First-principles data

Task: estimate the r²SCAN result for LuScNi2Al4 (#38) (periodic 1/1 multilayer).
Answer: avg. distance from Lu to its 13 NNs 3.030 Å